DFT results

monoclinic ordered Sn0.25Ge0.75Te (space group Cm) (under biaxial strain of -0.5% in the (001) plane) was studied in DFT (r2SCAN), where its orientationally averaged effective hole mass (harmonic average) equals 0.172 mₑ.
Within DFT (PBEsol), RbLiTa2O6 (space group Fm-3m) (remark: doubtful) is found to have an orientationally averaged effective hole mass (harmonic average) of 1.533 mₑ.
LiAg3Cl2Br2 (space group P4mm) was studied in DFT (PBE), where its orientationally averaged effective hole mass (harmonic average) equals 0.582 mₑ.
Within DFT-LDA, SeBr (space group Aea2) (at 4 GPa) is found to have an orientationally averaged effective hole mass (harmonic average) of 0.374 mₑ.
tetragonal ordered Mg0.8Zn0.2O (space group I4/m) was studied in PBEsol+U (remark: doubtful), where its orientationally averaged effective hole mass (harmonic average) equals 2.831 mₑ.
Within DFT-LDA, monoclinic MgZn5O6 (space group Cm) is found to have an orientationally averaged effective hole mass (harmonic average) of 0.571 mₑ.
monoclinic ZnSnSi2O7 (space group C2) was studied in mBJ, where its orientationally averaged effective hole mass (harmonic average) equals 1.998 mₑ.
Within DFT (PBEsol), RbAuSe (space group Cmcm) (+2.4% biaxial strain in the (100) plane, other dimensions held) is found to have an orientationally averaged effective hole mass (harmonic average) of 0.762 mₑ, a ΔE vs. the undeformed cell of 3.700 meV/atom and an average in-plane stress (tensile positive) of 0.711 GPa.
Within DFT (PBEsol), orthorhombic Ga5AlAs6 (space group C222) is found to have an orientationally averaged effective hole mass (harmonic average) of 0.068 mₑ.
Ge2N2O (space group Cmc21) (+3% biaxial strain in the (001) plane, other dimensions held) was studied in mBJ (remark: doubtful), where its orientationally averaged effective hole mass (harmonic average) equals 2.708 mₑ.
monoclinic Ge2OF5 (space group C2/m) was studied in DFT (PBEsol) (remark: doubtful), where its orientationally averaged effective hole mass (harmonic average) equals 2.169 mₑ.
hexagonal ScIn2GaO6 (space group P-6m2) was studied in rVV10 (remark: doubtful), where its orientationally averaged effective hole mass (harmonic average) equals 1.737 mₑ.
Within PW91, rutile (TiO2) ([100]–[001] shear strain: +2.25%) is found to have an orientationally averaged effective hole mass (harmonic average) of 3.314 mₑ. When unstrained TiO2 (anatase, I41/amd) is measured, the hole mass is 0.8 m_e.
Hf3Si3N8 (space group Imm2) (at 16 GPa) was studied in DFT (r2SCAN) (remark: doubtful), where its orientationally averaged effective hole mass (harmonic average) equals 2.504 mₑ.
Within DFT-LDA, orthorhombic ScSbO4 (space group Cmmm) ([001]–[010] shear strain: +3.6%) is found to have an orientationally averaged effective hole mass (harmonic average) of 1.680 mₑ.
tetragonal ordered Hf0.25Zr0.5Ti0.25O2 (space group I-42m) ([001] axis strained by +1.6%, remaining dimensions unchanged) was studied in DFT (PBE), where its orientationally averaged effective hole mass (harmonic average) equals 1.737 mₑ, its ΔE vs. the undeformed cell equals 2.240 meV/atom and its σ (uniaxial, tension positive) equals 4.119 GPa.
Within mBJ, trigonal LaLuAl2O6 (space group P-3m1) (pressurized to 12 GPa) is found to have an orientationally averaged effective hole mass (harmonic average) of 4.164 mₑ.
Within PBEsol+D3, LiInSe2 (space group Pna21) is found to have an orientationally averaged effective hole mass (harmonic average) of 0.587 mₑ.
cubic CsRbSnCl6 (space group F-43m) was studied in DFT (PBEsol) (remark: doubtful), where its orientationally averaged effective hole mass (harmonic average) equals 1.567 mₑ.
rhombohedral SrSc2PbO6 (space group R32) was studied in DFT (PBE) (remark: doubtful), where its orientationally averaged effective hole mass (harmonic average) equals 1.674 mₑ.
GeSi5N8 (space group Pm) was studied in AM05, where its orientationally averaged effective hole mass (harmonic average) equals 1.041 mₑ.
rhombohedral AsIn3O6 (space group R3) was studied in DFT (PBE), where its orientationally averaged effective hole mass (harmonic average) equals 2.375 mₑ.
rhombohedral ScIn3O6 (space group R3) (+1% [11-20] uniaxial strain) was studied in DFT (PBEsol) (remark: doubtful), where its orientationally averaged effective hole mass (harmonic average) equals 1.886 mₑ.
Within DFT (r2SCAN), monoclinic MgZn2O3 (space group Cm) is found to have an orientationally averaged effective hole mass (harmonic average) of 0.861 mₑ.
Within DFT (PBEsol), cubic K3LaBr6 (space group Fm-3m) (remark: doubtful) is found to have an orientationally averaged effective hole mass (harmonic average) of 1.901 mₑ.
Within DFT (PBEsol), tetragonal ordered LaGa0.5Al0.5O3 (space group P4/mmm) (pressurized to 2.5 GPa) (remark: doubtful) is found to have an orientationally averaged effective hole mass (harmonic average) of 0.884 mₑ.
Within DFT (PBE), Cu2TaNbO6 (space group R3) is found to have an orientationally averaged effective hole mass (harmonic average) of 2.340 mₑ.
Within LDA+U, rhombohedral NaTaN2 (space group R-3m) (lattice parameters set to CuTaN2 values) is found to have an orientationally averaged effective hole mass (harmonic average) of 0.858 mₑ.
Within DFT-LDA, CsYHgSe3 (space group Cmcm) (+2% biaxial strain in the (001) plane, other dimensions held) is found to have an orientationally averaged effective hole mass (harmonic average) of 0.377 mₑ, a ΔE vs. the undeformed cell of 5.038 meV/atom and an average in-plane stress (tensile positive) of 1.312 GPa.
orthorhombic GaPO4 (space group C2221) ([010] axis strained by +1.6%, remaining dimensions unchanged) was studied in DFT (PBEsol) (remark: doubtful), where its orientationally averaged effective hole mass (harmonic average) equals 3.393 mₑ.
Within DFT (PBE), rhombohedral Ca4PdO6 (space group R-3c) (under biaxial strain of -1.2% in the (0001) plane) is found to have an orientationally averaged effective hole mass (harmonic average) of 1.924 mₑ, a ΔE vs. the undeformed cell of 2.555 meV/atom and an average in-plane stress (tensile positive) of -2.411 GPa.
cubic B4SbP3 (space group P-43m) was studied in PBE+D3(BJ), where its orientationally averaged effective hole mass (harmonic average) equals 0.284 mₑ.